First-principles data

bare Ir(111) surface, surface Ir atom (bonded to 9 Ir, and to Cl of the adsorbate; 0.1 Å above the adsorbate-free surface's top heavy atom; one of 2 alike) beside intact adsorbed NbCl5, adsorbed at an areal density of 0.98/nm² by r²SCAN ΔSCF on r²SCAN+rVV10 geometries (remark: its lab check passed, but had no case like this) => binding energy of the Ir 4f7/2 photoemission line (zero at the Fermi level, calibrated using one measured line) 60.63 eV, Ir 4f7/2 core-level shift with respect to the substrate line -0.18 eV, Ir 4f7/2 initial-state shift vs. the substrate line -0.23 eV, Ir 4f7/2 core-level shift from the substrate line (final-state part only) 0.05 eV